First-principles data

crystal  case  functional  remark  result
Ge vacancy near the Al₂O₃/Ge(001) interface  at a depth of 3.3 Å in the Ge from interface 1, between its upper (001) surface and Al₂O₃, site bound to 4 Ge  r²SCAN  one site in one model; one charge is only metastable; not converged with the cell's size; the same calculation in HSE06 missed its lab check  (-2/-3) charge transition level above the Ge VBM 0.53 eV; (-3/-4) charge transition level above the Ge VBM 0.78 eV
Ge vacancy near the GeO₂/Ge(001) interface  3.5 Å into the Ge from interface 1, Ge coordination 4  TASK  one site in one model; not converged with the cell's size; the same calculation in HSE06 missed its lab check  (-2/-3) charge transition level above the Ge VBM 0.72 eV